1. V_O + S near the interface of a-HfO2 on a-In2O3, 5.4 Å into the amorphous HfO2 from interface 1: r2SCAN (remark: one site in one model; a nearby site is lower; a lower state of another sort isn't counted; a lower structure may be missing; not checked against measurements) energy released on binding a free S atom, with the defect in charge state +2 both before and after 2.25 eV